Computed values

Calculations on BaSb (P-6m2) with DFT-HSE06 yield a calculated band gap Eg of 0.59 eV.

Calculations on ZnMgSc2 (P4/mmm) (lattice parameters set to Sc2AgZn values) with HSEsol yield a calculated band gap Eg of 0.00 eV.

Calculations on IrTeI (P3m1) with rev-vdW-DF2 (remark: doubtful: two programs disagree under rev-vdW-DF2) yield a calculated band gap Eg of 0.48 eV.

With WC, we obtain for γ′-Ni3Al (Pm-3m) (+3.6% biaxial strain in the (110) plane) a calculated band gap Eg of 0.00 eV. Experimentally, unstrained Ni3Al (Cu3Au type, Pm-3m) has a band gap of 0 eV (a metal, no gap).

Calculations on CrWSi2C4 (P3m1) (lattice parameters set to WMoSi2C4 values) with PBEsol+DMFT yield a calculated band gap Eg of 0.00 eV.

Calculations on HgZnC4N4Se3S (P1) with evGW0@r2SCAN yield a calculated band gap Eg of 4.47 eV.

Calculations on Sb3S2 (I4/mmm) with sX-LDA yield a calculated band gap Eg of 0.00 eV.

Calculations on SnInAuPt3 (P3m1) with DFT-HSE06 yield a calculated band gap Eg of 0.00 eV.

Calculations on Hg3MgS2Te2 (R3m) (+1% biaxial strain parallel to (0001)) with DFT-r2SCAN yield a calculated band gap Eg of 0.00 eV.

With r2SCAN+rVV10, we obtain for Rb2TaSBr5 (I4mm) a calculated band gap Eg of 1.93 eV.

With DFT-PBEsol, we obtain for Ni6Zr2HfSc3 (C2/m) a calculated band gap Eg of 0.00 eV.

With revPBE0, we obtain for chalcopyrite cadmium silicon arsenide (I-42d) a calculated band gap Eg of 2.13 eV. Experimentally, it has a band gap of 1.55 eV (chalcopyrite, at Γ).

Calculations on AuSrSi2P3 (P21/m) with HISS yield a calculated band gap Eg of 1.44 eV.

Calculations on Y2N (R-3m) with r2SCAN+D3(BJ) yield a calculated band gap Eg of 0.00 eV.

With M06-2X, we obtain for ZnMgO2 (P3m1) (under uniaxial strain of +1.5% in the [0001] direction) a calculated band gap Eg of 6.79 eV. When Mg0.5Zn0.5O (alloy) is measured, the band gap is 4.5 eV (film, metastable solid solution).

With GW (G0W0@HSE06), we obtain for Sr4GeTe5 (I4/mmm) a calculated band gap Eg of 1.68 eV.